{"compound": "polar o-Hf₀.₅Zr₀.₅O₂ with 6.25% of the cations replaced by Mg and 3.12% of the O sites left vacant as compensation", "system": "(111) film, -2% biaxial strain, Hf₁₅Zr₁₅Mg₂O₆₂ SQS cell, single domain, axis 1 = long axis, axis 3 ∥ P (fluorite reference)", "method": "r2SCAN+rVV10", "remark": "not checked against measurements", "clamped-film piezoelectric coefficient d33,f along the film normal [pm/V]": -3.48}
{"compound": "polar orthorhombic (Pca21) HfO2 with Y on 9.38% of the cation sites and V on 9.38% of the cation sites", "system": "stress-free, one quasi-random Hf26Y3V3O64 cell, single domain, axis 1 the long one and 3 along the polarization as counted from fluorite", "method": "DFT-LDA", "remark": "not checked against measurements", "effective piezoelectric coefficient d33,f of a clamped film along c [pm/V]": -4.35}